r²SCAN predicts that monoclinic lithium magnesium rhodium oxide Li2MgRhO4 in P2/m, monoclinic has a permittivity at 633 nm (ε1) of 3.4 and a permittivity at 633 nm (ε2) of 2.6.